Computed values

| compound | symmetry | system | method | γ_surf [J m-2] |
|---|---|---|---|---|
| HfNi3 | Pmmn | (001) surface, no spin | r2SCAN+rVV10 | 2.6 |
| Sc5Rh2Al4 | Pbam | (110) surface | r²SCAN | 1.6 |